1. reconstructed bare β-Ga2O3(010), recoil ejection of Ga from the surface, 1.37 nm² slab at 0 K, Ga launched at 14.6 eV along the outward normal from 0.29 Å below the top atom, 4 bonds to substrate O, single run: r²SCAN molecular dynamics magnetization integrated over the atomic spheres of the Ga at 78.19 fs 0.00 Bohr magnetons, magnetization integrated over the atomic spheres of the Ga at 91.75 fs 0.01 Bohr magnetons, magnetization integrated over the atomic spheres of the Ga at 109.16 fs 0.02 Bohr magnetons